First-principles data

When interstitial H in Cu2MoS4 in P-42m (in the growth that favours it most) is calculated with r²SCAN+rVV10 with HSE06 band edges, the formation energy in the +1 charge state with the Fermi level at the valence band maximum is 0.51 eV, the formation energy in the 0 charge state with the Fermi level at the valence band maximum is 1.51 eV and the formation energy in the -1 charge state with the Fermi level at the valence band maximum is 3.55 eV.
We ran HSE06 hybrid DFT on a silver vacancy in Ag2CdSiS4 in Pmn2_1, #31 (remark: further charges may be stable) and found that its (+/-) charge transition level above the VBM is 0.04 eV and its (+/-) charge transition level below the CBM is 2.16 eV.
When an oxygen interstitial in WO(P2O7) in C2/m, #12 (in the growth that favours it most) is calculated with r²SCAN+rVV10 with HSE06 band edges, the defect formation energy at mid-gap is 2.44 eV.
We ran r2SCAN meta-GGA on the (110) RbSbO2 surface in C2/c, #15 (Rb-terminated, with O beneath) and found that its calculated energy gap at the surface is 2.56 eV.
When a hydrogen interstitial defect in Sr6Y2Al4O15 in C2, #5 (in the growth that favours it most) is calculated with r²SCAN with HSE06 band edges, the formation energy in the +1 charge state with the Fermi level at the valence band maximum is -2.27 eV and the formation energy in the -1 charge state with the Fermi level at the valence band maximum is 5.32 eV.
We ran r²SCAN with HSE06 band edges on a fluorine interstitial in yttrium oxyfluoride in P2_1/c, #14 (in the growth that favours it most) (remark: further charges may be stable) and found that its formation energy in the 0 charge state with the Fermi level at the valence band maximum is 2.00 eV and its formation energy in the -1 charge state with the Fermi level at the valence band maximum is 3.35 eV.
When a hydrogen interstitial defect in NbRhGe in F-43m, #216 (in the growth that favours it most) is calculated with r²SCAN with HSE06 band edges, the formation energy in the +1 charge state with the Fermi level at the valence band maximum is 0.61 eV, the formation energy in the 0 charge state with the Fermi level at the valence band maximum is 1.95 eV and the formation energy in the -1 charge state with the Fermi level at the valence band maximum is 3.38 eV.
When ferrobustamite (Ca5FeSi6O18) is calculated with r²SCAN+U, the total magnetic moment per atom is 0.13 Bohr magnetons per atom.
When CaCoSn in P4/nmm, #129 is calculated with r²SCAN+rVV10, the total magnetic moment per atom is 0.00 Bohr magnetons per atom.
We ran HSE06 hybrid DFT on the (100) Mg2Sn2AsP3 surface in C2, #5 (terminated by a half layer of P, with MgSn beneath, from the bulk band edges) and found that its ionisation energy is 5.81 eV.
We ran DD-RSH-CAM on a carbon vacancy in C14H8Cu2N6O in C2/c, #15 (site 8f at 0.05 0.29 0.44) (remark: further charges may be stable) and found that its (0/-) charge transition level above the VBM is 1.55 eV and its (0/-) charge transition level below the CBM is 2.12 eV.
When carbon at the silicon position paired with magnesium at the silicon position in quartz (silicon dioxide) in P3_221, #154 is calculated with HSE06 hybrid DFT (remark: C_Si–Mg_Si(+2) can rearrange into a lower defect; the host may rearrange around C_Si–Mg_Si(+2); the host may rearrange around C_Si–Mg_Si(+1); C_Si–Mg_Si can rearrange into a lower defect), the (2+/+) charge transition level above the VBM is 0.50 eV and the (2+/+) charge transition level below the CBM is 7.29 eV.
When the (10-10) surface of Ho(OH)3 in P63/m (ending in O over 2 H) is calculated with r2SCAN meta-GGA, the E_surf is 0.37 J/m2.
We ran r²SCAN+rVV10 on the (041) TaPtTe5 surface in Cmcm, #63 (Te-terminated, with Te (out of PtTe2), Ta, Te and Te beneath) and found that its E_vac − E_F is 4.97 eV.
When a neutral arsenic vacancy in In4Sb3As in P-43m, #215 (As-rich) is calculated with r²SCAN+rVV10, the ΔE_f is 2.93 eV.
When fluorine at the selenium position in wurtz-kesterite Li2ZnSnSe4 (site 2a at 0.38 0.33 0.25) is calculated with r²SCAN with HSE06 band edges (remark: further charges may be stable), the ZPL position for hole capture by a center of charge -1 is 1.30 eV, the lattice relaxation energy for hole capture by the -1 charge state is 0.50 eV, the avg. phonon energy (h⁺ capture at q = -1) is 23 meV, the lower bound on the Huang–Rhys factor S for hole capture in charge state -1 is 21.4, the crossing-point barrier for nonradiative multiphonon hole capture by the center in charge state -1 is 0.32 eV and the photoluminescence peak energy for radiative recombination of a valence-band hole with the defect in charge state -1 is 0.80 eV.